We ran LDA on substitutional Sb on the Mg site in β-NaFeO2-type magnesium silicon nitride (dopant: Sb, 25%) (remark: doubtful: the moment doesn't fit the electron count, so bands are partly filled on this k-mesh) and found that its net spin moment of the cell is 0.879 μB and its largest spin moment on one atom is 0.576 μB.

When substitutional Mn on the Al site in 2H-copper(I) aluminate (site fraction 1/8) is calculated with GGA-PBEsol, the net spin moment of the cell is 4 μB and the largest spin moment on one atom is 3.382 μB.

When substitutional C on the O site (next to 2 Ni and 1 W) in wolframite nickel(II) tungstate (site fraction 1/16) is calculated with GAM (remark: not the ground state), the net spin moment of the cell is 7.94 μB and the largest spin moment on one atom is 1.544 μB.

When Zr substituting for Hf in ScHfRuCo (P4mm) (1 in 8) is calculated with r²SCAN (remark: doubtful), the net spin moment of the cell is 2.936 μB.

When Cl substituting for Ru in RuAl2 (Fddd) (1 in 8) is calculated with N12-SX (remark: doubtful), the net spin moment of the cell is 0.499 μB and the largest spin moment on one atom is 0.083 μB.

We ran r²SCAN on Pb substituting for Tl (site 1 of 2) in CsRbTl2I4 (P2/m) (1 in 8) and found that its net spin moment of the cell is 1 μB and its largest spin moment on one atom is 0.498 μB.

When a neutral Cd vacancy (site 5 of 8) in Cd<sub>8</sub>S<sub>3</sub>Se<sub>5</sub> (P3m1) (calculated in a cell of 48 atoms) is calculated with r²SCAN (remark: doubtful: the moment doesn't fit the electron count, so bands are partly filled on this k-mesh), the net spin moment of the cell is 1.554 μB and the largest spin moment on one atom is 0.253 μB.

When the neutral P self-interstitial in In<sub>8</sub>PAs<sub>3</sub>Sb<sub>4</sub> (R3m) (calculated in a cell of 48 atoms) is calculated with GGA-PBEsol (remark: doubtful: the moment doesn't fit the electron count, so bands are partly filled on this k-mesh), the net spin moment of the cell is 0.560 μB and the largest spin moment on one atom is 0.138 μB.

When a neutral Se vacancy (site 1 of 2) in Cu<sub>2</sub>FeSiSe<sub>4</sub> (Fmm2) (calculated in a cell of 32 atoms) is calculated with vdW-DF2, the net spin moment of the cell is 0.000 μB and the largest spin moment on one atom is 3.023 μB.

We ran AM05 on substitutional Ge on the Sb site in KMgSbCl<sub>6</sub> (P312) (dopant: Ge, 16.7%) and found that its net spin moment of the cell is 1 μB and its largest spin moment on one atom is 0.278 μB.

We ran HSE06 on substitutional Cl on the O site (next to 2 Mo) in La<sub>2</sub>Mo<sub>2</sub>O<sub>7</sub> (I4<sub>1</sub>/amd) (site fraction 1/28) and found that its net spin moment of the cell is 17 μB and its largest spin moment on one atom is 1.508 μB.

We ran optPBE-vdW on substitutional Cl on the Se site in Ba<sub>2</sub>TiS<sub>3</sub>Se (Immm) (site fraction 1/5) (remark: doubtful) and found that its net spin moment of the cell is 0.103 μB and its largest spin moment on one atom is 0.023 μB.

We ran r2SCAN+rVV10 on a neutral Ge vacancy (site 2 of 3) in FeGe3 (P-1) (32-atom cell) (remark: doubtful: the moment doesn't fit the electron count, so bands are partly filled on this k-mesh) and found that its net spin moment of the cell is 1.2 μB and its largest spin moment on one atom is 1.768 μB.

We ran DD-RSH-CAM on neutral antisite Ti on the Te sublattice in Na<sub>2</sub>TiTeO<sub>6</sub> (R-3) (calculated in a cell of 40 atoms) (remark: doubtful) and found that its net spin moment of the cell is 2 μB.

We ran r2SCAN+D3(BJ) on substitutional I on the Te site (site 2 of 6) in CsSiTe<sub>3</sub> (Cc) (site fraction 1/24) and found that its net spin moment of the cell is 1 μB and its largest spin moment on one atom is 0.237 μB.

We ran SOGGA on substitutional Hf on the La site in Rb<sub>3</sub>LaCl<sub>6</sub> (R-3) (site fraction 1/4) and found that its net spin moment of the cell is 1.003 μB and its largest spin moment on one atom is 0.625 μB.